r²SCAN+rVV10//rev-vdW-DF2 run on the reaction SiBr2I2* → SiBr2I* + I* on Si-terminated TiSi(210) (axes b < c < a) (remark: not checked against measurements; an adsorbate has partly split) finished: reaction energy E_rxn, non-interacting separate adsorbates = -0.89 eV
optB88-vdW//rev-vdW-DF2 run on dissociation of adsorbed Rh(CH2CHCHCH) into Rh* and CH2CHCHCH* on Rh(100) (remark: this method puts whole depositions too far uphill) finished: reaction energy E_rxn, non-interacting separate adsorbates = -0.11 eV
rev-vdW-DF2 run on reaction Zr(CH3)* + H* → Zr* + CH4* on Si-terminated ZrSi2(021) (axes c < a < b) (remark: this method puts whole depositions too far uphill) finished: reaction energy E_rxn, non-interacting separate adsorbates = 0.30 eV
rev-vdW-DF2//r²SCAN+rVV10 run on clean Pt(111), reaction SiH4 → SiH3* + H* (dissociative adsorption), 1.07 nm² supercell (remark: not checked against measurements; its electronic state is in doubt) finished: energy of the product at the best site found, relative to the separated reactants = -1.66 eV
RPBE//r²SCAN+rVV10 run on five-coordinate site of α-AlF3(01-12), ligand transfer F* + HBr → Br* + HF, which hands Br to a top Al atom (originally bonded to 5 F), 1.92 nm² supercell (remark: not checked against measurements; the ligand ends on another atom) finished: overall reaction energy, separated reactants to separated products = 0.48 eV
r²SCAN+rVV10 run on Si(111) capped by a monolayer of H, one on each topmost Si, etch step (*Si)2SiI2 + I(g) → (*Si)SiI3 + *Si• (I• breaking the Si-Si back bond; once the site has reacted with 1 HI), 1.15 nm² supercell (remark: not checked against measurements; the path was followed in a higher electronic state; without the halogen atom's spin-orbit coupling) finished: reaction energy with the separated reactants as the zero of energy = -0.41 eV
r²SCAN+rVV10 run on otherwise clean AlAs(110), reaction CH3* → CH2* + H* (decomposition of an adsorbed fragment; the group's H moves to a surface Al atom that is two bonds from its site, and its C atom bonds to a surface As atom that is bonded to its site) at two bonded surface atoms (Al-CH3 and As-H), 1.36 nm² cell (remark: not checked against measurements) finished: energy of reaction = 1.26 eV
r²SCAN on r²SCAN+rVV10 geometries run on a-Si2N2O, reaction Si-O + H2S → Si-SH + H-O of one molecule with one Si-O bond, representative scissile bond of 1.64 Å, attacked Si center bearing 1 O and 3 N, departing O 2-fold coordinated by Si with a bond angle of 133° (remark: the same calculation in r2SCAN+rVV10 missed its lab check on reaction energies; a learned potential made the glass; the attacked bond doesn't fully break) finished: ΔE_rxn (vs. free molecule + empty glass, negative = favourable) = 2.84 eV
r²SCAN+rVV10 run on otherwise adsorbate-free Si0.5Ge0.5(001) 2×1 surface, epitaxially strained to Si (−2.0%), reaction SH* → S* + H* (decomposition of an adsorbed fragment; the group's H moves to a surface Si atom that is two bonds from its site) at the two atoms of one dimer (Si-SH and Si-H), 2.36 nm² supercell (remark: not checked against measurements; one random arrangement of the alloy; the reference surface relaxed to a lower form) finished: reaction energy, E(products) − E(reactants) = 0.17 eV, ΔE to the best-site product found = -0.38 eV
optB88-vdW//rev-vdW-DF2 run on reaction (Cp)* → cyclo[CCHCHCHCH]* + H* on Sc/Si-terminated ScSi(010) (axes c < a < b) (remark: not checked against measurements) finished: reaction energy E_rxn, non-interacting separate adsorbates = 0.38 eV
rev-vdW-DF2 run on cyclo[CH2CH2CH2CHCH2CH2CHCH]* → cod* + H* on Ir(100), cod: 1,5-cyclooctadiene (remark: not checked against measurements) finished: reaction energy E_rxn, non-interacting separate adsorbates = -0.56 eV
r²SCAN+rVV10 run on hydrogenated amorphous silicon carbide (SiC:H) with 42% H (modelled as Si40C44H60), reaction Si-H + HBr → Si-Br + H2 of one molecule with one Si-H bond, at one 1.48 Å bond picked as typical, with the attacked Si bonded to 1 H, 1 C and 2 Si, and the leaving H to 1 Si (remark: this method missed its lab check on reaction energies; the glass is a bond-switching model; includes a lasting rearrangement of the glass) finished: ΔE_rxn (vs. free molecule + empty glass, by-product removed to the gas phase, negative = favourable) = 0.02 eV
r²SCAN on r²SCAN+rVV10 geometries run on a-ZrSiO4, reaction Si-O + NH3 → Si-NH2 + H-O of one molecule with one Si-O bond, one scissile bond (1.64 Å, chosen for a low TS), attacked Si center bound to 4 O, leaving-group O to 1 Si and 2 Zr at 100° and 137° to the scissile bond (remark: the same calculation in r2SCAN+rVV10 missed its lab check on reaction energies; a learned potential made the glass; other bonds change too; the search is unsure in glasses with a metal) finished: ΔE_rxn (vs. free molecule + empty glass, negative = favourable) = 0.09 eV
RPBE//rev-vdW-DF2 run on the reaction SiH4* → SiH3* + H* on Ru/Si-terminated CsCl-type RuSi(110) precovered with 2.1 tmm per nm², 0.97 nm² cell, tmm: trimethylenemethane (remark: not checked against measurements; it may split as it lands) finished: reaction energy E_rxn, non-interacting separate adsorbates = -0.12 eV
r²SCAN+rVV10//rev-vdW-DF2 run on the reaction MoOBr4* → MoBr4* + O* on Mo/Si-terminated tetragonal MoSi2(110) (remark: this method puts whole depositions too far uphill) finished: reaction energy E_rxn, non-interacting separate adsorbates = -0.97 eV
rev-vdW-DF2 run on reaction AlH(Me-amd)* → AlH* + Me-amd* on Al/Cu-terminated η2-CuAl(001) (axes b < c < a), Me-amd: N,N'-dimethylacetamidinate (remark: this method puts whole depositions too far uphill) finished: reaction energy E_rxn, non-interacting separate adsorbates = 0.13 eV
r²SCAN+rVV10//rev-vdW-DF2 run on COH* → CO* + H* on the Al-terminated Ni2Al3(10-11) surface (remark: not checked against measurements) finished: reaction energy E_rxn, non-interacting separate adsorbates = -0.70 eV
r²SCAN+rVV10 run on Ti(0001) at a terrace loading of 3.4 I/nm², etch step *TiI + *I → TiI2(g) (the Ti is an adatom, and takes I from the terrace), 1.19 nm² supercell (remark: not checked against measurements; r2SCAN+rVV10's magnetism here may be an artefact; the product is barely a minimum) finished: reaction energy with the products still adsorbed = 0.03 eV
optB88-vdW//rev-vdW-DF2 run on decomposition of adsorbed Ni(CH3C(CH2)CH3) to an adsorbed Ni atom and adsorbed CH3C(CH2)CH3 on the Al-terminated (100) surface of NiAl (remark: this method puts whole depositions too far uphill) finished: reaction energy E_rxn, non-interacting separate adsorbates = -0.12 eV
HSE06-D3(BJ)//r²SCAN+rVV10 with a ωB97M-V cluster correction run on hydroxylated α-cristobalite SiO2(101) (single silanols, 4.9 OH/nm²), reaction Sn-O-H* + ZrCl4 → Sn-O-ZrCl3* + HCl (next cycle's ligand exchange; following O-H* + SnCl4 → O-SnCl3* + HCl and then O-SnCl3* + H2O → O-SnCl2(OH)* + HCl and then O-SnCl2(OH)* + H2O → O-SnCl(OH)2* + HCl and then O-SnCl(OH)2* + H2O → O-Sn(OH)3* + HCl; the grafted Sn is bonded to one O and one OH of the surface), cell area 1.63 nm² (remark: not checked against measurements; the starting surface has a lower form) finished: overall reaction energy ΔE (isolated reactants → isolated products) = -0.57 eV, ΔE (separated reactants → adsorbed products, before desorption) = -1.01 eV, desorption energy of the gas-phase product = 0.44 eV
rev-vdW-DF2 run on elementary step AlH(CH3)2* → AlH(CH3)* + CH3* over the Al/Rh termination of RhAl(110) after deposition of 15.8 Al atoms per nm², supercell area of 1.01 nm² (remark: this method puts whole depositions too far uphill; the surface itself rearranges; an adsorbed state may be short-lived) finished: reaction energy E_rxn, non-interacting separate adsorbates = -0.16 eV
optB88-vdW//rev-vdW-DF2 run on elementary reaction AlCpCl2* → AlCl2* + (Cp)* at the Al/Ru-terminated (110) face of RuAl (remark: this method puts whole depositions too far uphill; an adsorbate's ring lies on the surface, and has nearly left its metal) finished: reaction energy E_rxn, non-interacting separate adsorbates = 0.21 eV
rev-vdW-DF2//r²SCAN+rVV10 run on monoclinic ZrO2(001) carrying 7.5 bridging OH groups per nm², etch step *Zr + *OH + HCl(g) + H2O(g) → *Zr-Cl + H2O(g) + H2O(g) (HCl turning OH into H2O, with H2O as the proton's relay), cell area 1.07 nm² (remark: not checked against measurements) finished: overall reaction energy (isolated reactants to isolated products) = 0.17 eV, overall reaction energy at the best site identified (reactants and products both separated) = 0.01 eV, energy of the adsorbed products relative to the separated reactants = -1.58 eV
rev-vdW-DF2 on r²SCAN+rVV10 geometries run on P-doped amorphous SiO2 (PSG) with eight Si atoms for every P atom (simulation cell Si32P4O74), reaction Si-O + CH3OH → Si-OCH3 + H-O of one molecule with one Si-O bond, minimum over the sampled bonds of this type (remark: the same calculation in r2SCAN+rVV10 missed its lab check on reaction energies; the glass is a bond-switching model) finished: ΔE_rxn (vs. free molecule + empty glass, negative = favourable) = -0.56 eV